| Crystal | System | Method | Remark | Result |
|---|---|---|---|---|
| aqueous cleavage of the Si-N bond of Si(NHSiH3)3-NH2 (a cluster model of silicon nitride) by the HO2⁻ anion with its O-O bond intact | associative pathway, 3 additional explicit waters, etchant concentration 1 mol/L | ωB97M-V/SMD//B3LYP-D4 | this method missed its lab check | relative Gibbs energy of the pre-reactive complex (25 °C, separated reactants as zero) 16.4 kJ mol⁻¹; first transition-state free energy referenced to the reactants at infinite separation (silicon–oxygen bond formation, 25 °C) 38.3 kJ mol⁻¹; relative Gibbs energy of intermediate 1 (adduct, 25 °C, separated reactants = 0) 20.5 kJ mol⁻¹; G(TS2) − G(separated reactants) for H transfer at 25 °C 44.4 kJ mol⁻¹; ΔG of the second intermediate vs. separated reactants (adduct, 25 °C) 12.8 kJ mol⁻¹; Gibbs energy ΔG of the post-reactive complex relative to the reactants at infinite separation (25 °C) -26.7 kJ mol⁻¹ |
| hydrolysis of the B-O bond in B(OH)2-OSi(OH)3 (a borosilicate glass cluster model) by water in aqueous solution | +4 explicit H2O, pure H2O, associative | ωB97M-V/SMD//B3LYP-D4 | this method missed its lab check | relative Gibbs energy of the pre-reactive complex (25 °C, separated reactants as zero) 9.1 kJ mol⁻¹; first transition-state free energy referenced to the reactants at infinite separation (boron–oxygen bond formation, 25 °C) 36.2 kJ mol⁻¹; relative Gibbs energy of intermediate 1 (adduct, 25 °C, separated reactants = 0) 29.0 kJ mol⁻¹; ΔG of the second intermediate vs. separated reactants (adduct, 25 °C) 51.3 kJ mol⁻¹; ΔG of TS3 vs. separated reactants (B-O bond breaking, 2 H transfers, 25 °C) 55.9 kJ mol⁻¹; Gibbs energy ΔG of the post-reactive complex relative to the reactants at infinite separation (25 °C) 14.1 kJ mol⁻¹ |